| Formula | Symmetry | Functional | Result |
|---|---|---|---|
| triclinic Li3Ni5OF11 | P1, #1 | r²SCAN+U | CBM effective mass 34.00 mₑ |
| MgPd2 | C2/m | r²SCAN | average QTAIM atomic volume of Mg 5.5 Å^3; average QTAIM atomic volume of Pd 20.3 Å^3 |